First-principles data

BaS2SeTi (C2221) / r2SCAN / DOS at the Fermi level: 0.012 per eV per atom
Cu5Pd2Zn (Pbam) / r2SCAN / reflectivity at 450 nm: 57 % / reflectivity at 550 nm: 65 % / reflectivity at 633 nm: 71 % / reflectivity at 650 nm: 71 %
HfIn (P2/m) / r2SCAN / Fermi-level DOS projected onto Hf 5d orbitals (per eV per Hf atom): 1.10 / Fermi-level DOS projected onto In 5s orbitals (per eV per In atom): 0.018 / Fermi-level DOS projected onto In 5p orbitals (per eV per In atom): 0.21
V12Ge3As (Pmmm) / r2SCAN / σ_abs/V for a small spherical nanoparticle in water at λ = 400–700 nm: 10 μm²/μm³ / σ_abs/V for a small spherical nanoparticle in water at λ = 700–1350 nm: 3.3 μm²/μm³
Al3SiSr (I4mm) / r2SCAN / elastic tensor component C11: 83.4 GPa / elastic tensor component C12: 41.5 GPa / elastic tensor component C13: 50.1 GPa / elastic tensor component C33: 111 GPa / elastic tensor component C44: 53.7 GPa / elastic tensor component C66: 32.9 GPa
Au11CaGe (C2/m) / r2SCAN / ρλ along the worst axis: 18.5 ×10⁻¹⁶ Ω m²
C10H26IKN2O6 (P-1) / r²SCAN+rVV10 / elastic tensor component C11: 21.2 GPa / elastic tensor component C12: 11.7 GPa / elastic tensor component C13: 12.6 GPa / elastic tensor component C22: 29.1 GPa / elastic tensor component C23: 13.5 GPa / elastic tensor component C33: 26.8 GPa
CaS6Sc5 (C2/m) / r2SCAN / reflectivity at 450 nm: 4 % / reflectivity at 550 nm: 53 % / reflectivity at 633 nm: 72 % / reflectivity at 650 nm: 75 %
LiMo2O4 (C2/c) / r²SCAN+U / E_hull: 33 meV per atom / ρ_calc: 5.24 g/cm^3
Fr4PuO5 (I4) / r²SCAN+rVV10 / electron density-of-states effective mass: 20 m0 / 300 K effective density of conduction-band states NC: 2.2e+21 cm^-3 / separation between the lowest conduction band and the next one of the same spin: 0.10 eV / DOS effective mass m*_DOS (holes): 22 m0 / effective density of states in the valence band at room temperature: 2.5e+21 cm^-3 / VB1–VB2 splitting in the spin channel of the VBM: 0.75 eV
AgBiO2 (C2/m) / r2SCAN / dNN(Ag–O): 2.05 angstrom / dNN(Bi–O): 2.13 angstrom
AuCu2Ti2 (P4/mbm) / r2SCAN / avg. Im ε_inter for λ from 800 to 2500 nm: 27
Au3Ba2CuGe4 (P-4m2) / r2SCAN / interband imaginary permittivity ε″ at 0.5 eV: 56 / interband imaginary permittivity ε″ at 0.75 eV: 32 / interband imaginary permittivity ε″ at 1 eV: 18 / interband imaginary permittivity ε″ at 1.25 eV: 21 / interband imaginary permittivity ε″ at 1.5 eV: 17 / interband imaginary permittivity ε″ at 2 eV: 12
IrSi2 (Fm-3m) / r2SCAN / CIE 1976 lightness: 81 / a*: 3 / b* (CIELAB color): 32 / C* (CIELAB color): 32
HfLa2O5 (Cmcm) / r2SCAN / electron effective mass along the c axis: 0.48 m0 / electron effective mass along the a axis: 0.70 m0 / effective electron mass in the b direction: 0.75 m0
PdTeSe (Pmn21) / r2SCAN / calculated band gap: 0.00 eV